Computed values

According to r2SCAN+rVV10, CrTlTe2 (P-3m1, #164) (remark: metallic, and in good metals electrons carry most of the heat) has a carrier thermal conductivity LσT at 300 K calculated with PBEsol of 4.9 W m-1 K-1, a B/G of 1.97, a v_l of 3.15 km/s, a transverse wave speed c_T of 1.73 km/s, an average sound velocity of 1.93 km/s, a Debye temperature θ_D of 188 K and a minimum lattice thermal conductivity κ_min of 0.40 W m-1 K-1.
At the r2SCAN+rVV10 level, NbHf2Te2 (I4/mmm, #139) (remark: metallic, and in good metals electrons carry most of the heat) shows a r²SCAN Wiedemann-Franz electronic thermal conductivity κ_el at 300 K of 19 W m-1 K-1, a B/G of 1.53, a v_l of 3.36 km/s, a transverse wave speed c_T of 1.99 km/s, an average sound velocity of 2.20 km/s, a Debye temperature θ_D of 227 K and a minimum lattice thermal conductivity κ_min of 0.49 W m-1 K-1.
At the DFT (r2SCAN) level, Sn2Pd3Mg2 (R3m, #160) (remark: metallic, and in good metals electrons carry most of the heat) shows an electron thermal conductivity k_e at 300 K (WF law) of 58 W m-1 K-1, a B/G of 2.78, a v_l of 4.42 km/s, a transverse wave speed c_T of 2.18 km/s, an average sound velocity of 2.45 km/s, a Debye temperature θ_D of 276 K and a minimum lattice thermal conductivity κ_min of 0.70 W m-1 K-1.
At the DFT (r2SCAN) level, PdLaGeN (P4/nmm, #129) (remark: metallic, and in good metals electrons carry most of the heat) shows an electron thermal conductivity k_e at 300 K (WF law) of 17 W m-1 K-1, a B/G of 2.53, a v_l of 4.99 km/s, a transverse wave speed c_T of 2.54 km/s, an average sound velocity of 2.85 km/s, a Debye temperature θ_D of 326 K and a minimum lattice thermal conductivity κ_min of 0.83 W m-1 K-1.
At the DFT (r2SCAN) level, Zn5Cu2Ru (I4/mmm, #139) (remark: metallic, and in good metals electrons carry most of the heat) shows an electron thermal conductivity k_e at 300 K (WF law) of 34 W m-1 K-1, a B/G of 2.60, a v_l of 4.97 km/s, a transverse wave speed c_T of 2.51 km/s, an average sound velocity of 2.81 km/s, a Debye temperature θ_D of 356 K and a minimum lattice thermal conductivity κ_min of 1.0 W m-1 K-1.
At the DFT (r2SCAN) level, Mg4In2N (I41/amd) (remark: metallic, and in good metals electrons carry most of the heat) shows an electron thermal conductivity k_e at 300 K (WF law) of 63 W m-1 K-1, a B/G of 1.34, a v_l of 5.45 km/s, a transverse wave speed c_T of 3.33 km/s, an average sound velocity of 3.68 km/s, a Debye temperature θ_D of 417 K and a minimum lattice thermal conductivity κ_min of 0.98 W m-1 K-1.
At the DFT (r2SCAN) level, ZnRh3Y2 (R-3m, #166) (remark: metallic, and in good metals electrons carry most of the heat) shows an electron thermal conductivity k_e at 300 K (WF law) of 24 W m-1 K-1, a B/G of 3.03, a v_l of 4.81 km/s, a transverse wave speed c_T of 2.30 km/s, an average sound velocity of 2.59 km/s, a Debye temperature θ_D of 296 K and a minimum lattice thermal conductivity κ_min of 0.77 W m-1 K-1.
At the DFT (r2SCAN) level, Zn3RhSc2 (R-3m, #166) (remark: metallic, and in good metals electrons carry most of the heat) shows an electron thermal conductivity k_e at 300 K (WF law) of 19 W m-1 K-1, a B/G of 2.18, a v_l of 5.31 km/s, a transverse wave speed c_T of 2.83 km/s, an average sound velocity of 3.17 km/s, a Debye temperature θ_D of 372 K and a minimum lattice thermal conductivity κ_min of 0.95 W m-1 K-1.